Calculated properties

| formula | space group | case | method | remark | highest zone-center phonon [cm-1] |
|---|---|---|---|---|---|
| tetragonal intermetallic Ni₂AlGa | P4/mmm | lattice fixed to that of Pd₂AlGa | PET-OMat-S (machine-learned potential) | without LO-TO splitting | 190 |